Task: estimate the RPBE//r²SCAN+rVV10 result for the reaction O-WCl3(OH)* + H2O → O-WCl2(OH)2* + HCl (co-reactant's ligand exchange; following O-H* + WCl5 → O-WCl4* + HCl and then O-WCl4* + H2O → O-WCl3(OH)* + HCl; the grafted W is bonded to one O and one OH of the surface) on hydroxylated (101) surface of α-cristobalite SiO2, 4.9 OH nm⁻², all single silanols (A = 1.63 nm² per surface cell) (remark: not checked against measurements).
Answer: adsorption energy of the reactant before it reacts (negative values mean binding) -0.81 eV, net reaction energy including product desorption, from separated reactants to separated products -0.15 eV, energy change from the separated reactants to the separated products, at the energetically preferred site found 0.08 eV, energy change from separated reactants to products still adsorbed on the surface -0.13 eV and energy cost of desorbing the gaseous product from the surface -0.02 eV